Calculated properties

Formula & Space group & Case & Method & Result & measured \\
\hline
Cu$_{2}$NiSn & R3m, No. 160 & P = 5 GPa & DFT (r2SCAN) & DOS near E$_{F}$ (about ±0.2 eV) 0.388 states/eV per atom & - \\
Ba$_{2}$Ru$_{2}$O$_{7}$ & Fd$\bar{3}$m, No. 227 & - & SevenNet-0 (machine-learned potential) & arithmetic mean of the Voigt and Reuss shear moduli 53.34 GPa; VRH Young's modulus 141.7 GPa; elastic stiffness constant C$_{11}$ 194.5 GPa; elastic stiffness constant C$_{12}$ 109.2 GPa; elastic stiffness constant C$_{44}$ 61.94 GPa; Poisson's ratio (Voigt–Reuss–Hill average) 0.328 & - \\
NaHg & Pmma, No. 51 & 4 GPa, relaxed from Cmcm & DFT (r2SCAN) & a-axis lattice constant 5.056 Å; lattice parameter b 3.251 Å; cell parameter along the c axis 5.270 Å; density 8.572 g/cm³; average nearest-neighbour interatomic distance 3.058 Å; shortest interatomic distance involving Hg 3.058 Å & - \\
As$_{3}$N$_{5}$ & C2/c, No. 15 & P = 15 GPa & hybrid DFT (HSE06) & electron effective mass m* 0.34 m₀ & - \\
Tl$_{4}$MnSnF$_{12}$ & R$\bar{3}$m, No. 166 & (0001) plane strained biaxially by -1% & DFT (r2SCAN) & electron effective mass m* 4.49 m₀ & - \\
Ag$_{3}$Cu$_{4}$ & I4/mmm, No. 139 & (001) plane strained biaxially by -2% & DFT (r2SCAN) & average volume per atom 14 Å^3/atom & - \\
purple plague (AuAl2) & Fm-3m & -2% biaxial strain in the (111) plane & HSEsol & calculated VBM–CBM gap 0.0 eV & unstrained AuAl2 (Fm-3m): band gap 0 eV (a metal, no gap) \\
Sc$_{3}$PtZn$_{2}$ & P$\bar{3}$m1, No. 164 & - & DFT (LDA) & DOS near E$_{F}$ (about ±0.2 eV) 0.704 states/eV per atom & - \\
Y$_{2}$Co$_{4}$Si$_{3}$P & P4mm, No. 99 & - & DFT (r2SCAN) & net magnetization 0.1 μB per atom & - \\
CdBi$_{2}$S$_{4}$ & R$\bar{3}$m, No. 166 & - & HSE06+D3 & calculated VBM–CBM gap 1.7 eV & - \\
Sr2CuWO6 & C2/m & - & DFT (r2SCAN) & a-axis lattice constant 10.05 Å; lattice parameter b 5.445 Å; cell parameter along the c axis 5.484 Å; density 6.840 g/cm³; average nearest-neighbour interatomic distance 2.040 Å; conventional unit cell angle β 123.0 deg & - \\
Ni$_{2}$W$_{2}$S$_{3}$Se$_{5}$ & P3m1, No. 156 & with the lattice vectors of Sn$_{2}$W$_{2}$S$_{3}$Se$_{5}$ & r2SCAN+rVV10 & DOS near E$_{F}$ (about ±0.4 eV) 0.456 states/eV per atom & - \\